Simulation summary

monoclinic V2Cr2C3 [No. 12] by DFT-r2SCAN -> heat of formation -0.31 eV/atom
hexagonal Ca3Co(CN)3 [No. 176] by DFT-r2SCAN -> heat of formation -0.73 eV/atom